DFT results

When an O atom (bonded to 2 In and 1 Ga; to 2 In and 2 Ga without the defect; 3.34 Å from the defect) at an O vacancy (charge +2; the missing O was bonded to 3 In; nearest metals In at 2.0 Å, In at 2.3 Å, In at 2.4 Å, Ga at 3.1 Å and Ga at 3.4 Å) in amorphous multicomponent oxide with In, Ga and Zn cations in a mole ratio of 3:2:1 is calculated with r²SCAN (remark: such values missed their lab check; a learned potential made the glass), the C_Q(¹⁷O) is 3.45 MHz and the electric field gradient asymmetry parameter is 0.20.